With r2SCAN with semicore states, we obtain for an In atom (bonded to 4 O at 2.04 to 2.12 Å) in amorphous In2O3 (a-In2O3) (sample 3, generated by quenching, no defect introduced) (remark: such values missed their lab check, which had only other elements; a learned potential made the glass) a quadrupole coupling C_Q of ¹¹⁵In of 207 MHz.